DFT (r2SCAN) predicts that ZnBeTe2 in Pmc21 has a G of 32 GPa and a tensile modulus of 80 GPa.